InAlN2(11-20) surface (R3m) (5.0 Å film) was studied in HSE06@PBE, where its valence band maximum below the vacuum level equals 5.75 eV.